Computed values

Mn-doped β-Ga2O3 (C2/m, 4.17% of Ga sites substituted, 1.6×10²¹ cm⁻³), charge-neutral periodic doping, site bonded to 6 oxygen atoms, cell fixed to the undoped r2SCAN lattice, dopant site symmetry m, no spin-orbit interaction by LAK on r2SCAN geometries (remark: not checked against measurements; another form is close in energy, and other methods may prefer it) → centroid of the lowest minority-spin Mn d-derived conduction-band level above the VBM 4.55 eV, Ed,min − EV for the lowest minority-spin Mn d level in the conduction band 4.44 eV, minority-spin lowest Mn d band top in the conduction band, referenced to the valence band maximum 4.66 eV, occupation of the lowest minority-spin Mn d level in the conduction band 0.0 %, manganese share of the lowest minority-spin Mn d band in the conduction band 88 %